1. CaHfSiGeO7 (P1, No. 1): HSE06 calculated smallest direct gap 6.448 eV